formula, space group, functional, result
rhombohedral Sn2CuSb, #160, r2SCAN, ρ 7.211 g/cm^3; mean nearest-neighbour distance 2.753 Å; cell length a 4.241 Å; cell parameter along the c axis 18.74 Å; mean distance d_avg of the 6 nearest atoms from the Cu site 2.716 Å
SnGe4Pb7, P3m1, HSE06, volume 28.3 Å^3/atom